Computed values

Task: estimate the PBEsol on HSE06 geometries result for the Hf self-interstitial in monoclinic HfO₂ in P2₁/c (charge +3, spin 1/2, about C1 symmetry, nucleus: Hf with 7 O at 2.00 to 2.33 Å and 1 Hf at 2.56 Å, 2.56 Å from the atom with the most spin) (remark: hardly checked against measurements for such a metal; the orbital term is left out, and may be large; the isotropic part lacks core polarization).
Answer: isotropic ¹⁷⁷Hf hyperfine coupling a 19.5 MHz and axial ¹⁷⁷Hf hyperfine coupling b (A∥ = a + 2b) 13.8 MHz